Computed values

a mean-field microkinetic model on r2SCAN+rVV10//rev-vdW-DF2 (worse than guessing on published processes) gives plasma-free ALD of Ru metal on Ru(0001) by successive pulses of [RuCl2(CO)3]2, HI and H2 (doses: 10 Pa for 2 s then 100 Pa for 10 s then 100 Pa for 10 s, with 5 s purges) (remark: this model missed its lab check; the model has no sink for the precursor's carbon, so any that stays limits growth) a minimum temperature of the ALD window, scanned from 50 to 400 °C of 75 °C.
a mean-field microkinetic model on r2SCAN+rVV10//rev-vdW-DF2 (worse than guessing on published processes) predicts that Rh thermal ALD on Rh(111) with Rh(C2H4)2(acac) as precursor and H2O2 as co-reactant (doses: 10 Pa for 2 s then 100 Pa for 10 s, with 5 s purges, acac: acetylacetonate) (remark: this model missed its lab check; the model has no sink for the precursor's carbon, so any that stays limits growth; the slab's lower magnetic state isn't used) has a minimum temperature of the ALD window, scanned from 50 to 400 °C of 250 °C.